Simulation summary

According to PBEsol, Y$_2$RhSi (space group Amm2) has a density of states within about 0.2 eV of the Fermi energy of 0.719 states/eV per atom, a mean carrier speed at the Fermi energy of 2.969 10⁵ m/s, a Voigt–Reuss–Hill shear modulus of 30.20 GPa, a Hill-averaged Young's modulus of 81.75 GPa, a ν$_{VRH}$ of 0.353 and a longitudinal wave velocity of the polycrystalline aggregate of 4.692 km/s.